First-principles data

Compound  Symmetry  Method  Width of hyperbolic range [eV]  Mean interband ε2 from 800 to 2500 nm
orthorhombic BiIn6Mg5  Immm  r2SCAN  0.00  83
rhombohedral ZnPd2IrSc4  R-3m  r2SCAN  0.00  31
Sc3Ni2Ag3  P-62m  r2SCAN  0.00  36
ScMgPd  Cmcm  r2SCAN  0.00  32
Pd12Sn3Sb  P4/mmm  r2SCAN  0.00  44
monoclinic Zn8Au2Pt  C2/m  r2SCAN  0.00  40
orthorhombic Al4Pd4La3  Immm  r2SCAN  0.00  36
orthorhombic Sc3Te4  Cmmm  r²SCAN+rVV10  0.00  1.7
trigonal Sn2Pd4Sr3As2  P-3m1  r2SCAN  0.20  27
orthorhombic Bi4PtPdBa2  Amm2  r²SCAN+rVV10  0.00  27
orthorhombic Y5Sb4S  Immm  r²SCAN+rVV10  0.00  4.5
hexagonal Cu6Y2La  P6/mmm  r2SCAN  0.00  44
BaAg4  Fmmm  r2SCAN  0.00  36
Co2RhGa4  I4/mmm  r2SCAN  0.00  30
CaMg2Zn6  P6/mmm  r2SCAN  0.00  53
YSc2Mg  P4/mmm  r2SCAN  0.00  33